First-principles data

At the G0W0@ωB97X-D3(BJ)//ωB97X-D3(BJ) level, gaseous GeCl3(NH2) (name: aminotrichlorogermane) (remark: not checked against measurements) shows a binding energy of occupied level 10 (counted from the highest, with levels of like energy grouped) of 25.2 eV, a binding energy of occupied level 11 (counted from the highest, with levels of like energy grouped) of 26.4 eV and a binding energy of occupied level 12 (counted from the highest, with levels of like energy grouped) of 27.8 eV.
At the G0W0@ωB97X-D3(BJ)//ωB97X-D3(BJ) level, gaseous GeF2Br2 (name: dibromodifluorogermane) (remark: not checked against measurements) shows a binding energy of occupied level 10 (counted from the highest, with levels of like energy grouped) of 25.5 eV and a binding energy of occupied level 11 (counted from the highest, with levels of like energy grouped) of 37.0 eV.